Computed values

* In₄SSe₂Te (Pm), freestanding sheet, number of layers: 1: DFT (LDA) (remark: doubtful: it includes the strain energy of another functional's geometry) ΔEf -0.4 eV atom⁻¹